DFT results

Crystal	Symmetry	Case	Method	Remark	Result
GaN	P63mc	P on N's site at the threading edge (a-type) dislocation, Burgers vector 1/3⟨11-20⟩, line along [0001], glide plane (1-100), core structure: 5/7 ring, one defect per 10.4 Å of line	HSE06 on r2SCAN geometries	the same calculation in r2SCAN missed its lab check in Si	defect–dislocation interaction energy, attraction counted as positive, Fermi energy 1.6 eV above the valence band edge 2.96 eV; defect–dislocation interaction energy, attraction counted as positive, Fermi energy 2.8 eV above the valence band edge 2.77 eV
silicon	Fd-3m, No. 227	Pt on Si's site at the Lomer edge dislocation, Burgers vector 1/2⟨110⟩, line along ⟨110⟩, glide plane (001), core structure: 5/7 ring, one defect per 15.4 Å of line	HSE06 on r2SCAN geometries	the same calculation in r2SCAN missed its lab check; the crystal between the cell's cores is strongly sheared	binding energy to the dislocation in charge state 0 (positive = attractive) 1.22 eV
molybdenum	Im-3m, No. 229	V on Mo's site at the 1/2⟨111⟩ edge dislocation, 1/2⟨111⟩(110) slip system, dislocation line along ⟨112⟩, one defect every 7.7 Å along the dislocation	PBEsol	the same calculation in r2SCAN missed its lab check in other metals	defect–dislocation binding energy, positive for attraction 0.29 eV
Ge	Fd-3m	P on Ge's site at the 30° Shockley partial, Burgers vector 1/6⟨112⟩, line along ⟨110⟩, glide plane (111), core structure: glide set, with its core atoms paired along the line, one defect per 16.1 Å of line	HSE06 on r2SCAN geometries	the same calculation in r2SCAN missed its lab check in Si; an electronic state is unsure	binding energy to the dislocation in charge state +1 (positive = attractive) 0.30 eV
silicon carbide	P6₃mc, No. 186	Ni on Si's site at the Si core of the basal 30° Shockley partial, 4H polytype, Burgers vector 1/3⟨1-100⟩, line along ⟨11-20⟩, glide plane (0001), core structure: glide set, with its core atoms paired along the line, one defect per 12.3 Å of line	HSE06 on r2SCAN geometries	the same calculation in r2SCAN missed its lab check in Si	defect–dislocation binding energy at midgap EF, q = 0 at the core and q = -1 in the bulk, positive for attraction 1.59 eV; binding energy to the dislocation in charge state 0 (positive = attractive) 2.33 eV; binding energy to the dislocation in charge state -1 (positive = attractive) 1.54 eV
rhodium	Fm-3m, No. 225	Rh vacancy at the 1/2⟨110⟩ 60° dislocation, 1/2⟨110⟩(111) slip system, dislocation line along ⟨110⟩, one defect every 8.0 Å along the dislocation	r2SCAN on PBEsol geometries	this method missed its lab check in other metals	defect–dislocation binding energy, positive for attraction 0.80 eV
aluminum	Fm-3m, No. 225	interstitial O at the 1/2⟨110⟩ edge dislocation, 1/2⟨110⟩(111) slip system, dislocation line along ⟨112⟩, one defect every 9.8 Å along the dislocation	RPBE on PBEsol geometries	the same calculation in r2SCAN missed its lab check	defect–dislocation binding energy, positive for attraction 0.18 eV
niobium	Im-3m, No. 229	Ag on Nb's site at the 1/2⟨111⟩ screw dislocation, b = 1/2⟨111⟩, line direction ⟨111⟩, defect spacing of 8.5 Å along the line	PBEsol	the same calculation in r2SCAN missed its lab check in other metals; only the best place tried, as it's hardly bound or is repelled	defect–dislocation binding energy, positive for attraction -0.09 eV
iridium	Fm-3m, No. 225	interstitial N at the 1/2⟨110⟩ 60° dislocation, 1/2⟨110⟩(111) slip system, dislocation line along ⟨110⟩, one defect every 8.1 Å along the dislocation	r2SCAN on PBEsol geometries	this method missed its lab check in other metals	defect–dislocation binding energy, positive for attraction 1.72 eV
GaAs	F-43m	Mg on Ga's site at the As core of the perfect 60° dislocation, Burgers vector 1/2⟨110⟩, line along ⟨110⟩, glide plane (111), core structure: glide set, with a 5/7 ring and a single period, one defect per 16.0 Å of line	dielectric-dependent r2SCAN hybrid on r2SCAN geometries	the same calculation in r2SCAN missed its lab check in Si; includes the potential of a charged line, which depends on the cell	binding energy to the dislocation in charge state -1 (positive = attractive) 0.75 eV
ruthenium	P6₃/mmc, No. 194	Ti on Ru's site at the prismatic ⟨a⟩ edge dislocation, b = 1/3⟨11-20⟩, ξ ∥ [0001], gliding on (1-100), periodic images of the defect 8.5 Å apart along the line	RPBE on PBEsol geometries	the same calculation in r2SCAN missed its lab check in other metals	defect–dislocation binding energy, positive for attraction 1.07 eV
copper	Fm-3m, No. 225	Os on Cu's site at the 1/2⟨110⟩ edge dislocation, 1/2⟨110⟩(111) slip system, dislocation line along ⟨112⟩, one defect every 8.7 Å along the dislocation	PBEsol	the same calculation in r2SCAN missed its lab check	defect–dislocation binding energy, positive for attraction 0.05 eV
aluminum nitride	P6₃mc, No. 186	Fe on Al's site at the threading screw (c-type) dislocation, b = [0001], u = [0001], lowest-energy core of those found, linear defect density 1/(10.0 Å)	r2SCAN	this method missed its lab check in Si	defect–dislocation interaction energy, attraction counted as positive, Fermi energy 1.18 eV above the valence band edge 1.78 eV; defect–dislocation interaction energy, attraction counted as positive, Fermi energy 3.33 eV above the valence band edge 2.40 eV
tungsten	Im-3m, No. 229	Zn on W's site at the 1/2⟨111⟩ screw dislocation, b = 1/2⟨111⟩, line direction ⟨111⟩, defect spacing of 8.2 Å along the line	RPBE on PBEsol geometries	the same calculation in r2SCAN missed its lab check	defect–dislocation binding energy, positive for attraction 0.69 eV
tantalum	Im-3m, No. 229	Cu on Ta's site at the 1/2⟨111⟩ edge dislocation, 1/2⟨111⟩(110) slip system, dislocation line along ⟨112⟩, one defect every 8.0 Å along the dislocation	PBEsol	the same calculation in r2SCAN missed its lab check	defect–dislocation binding energy, positive for attraction 0.75 eV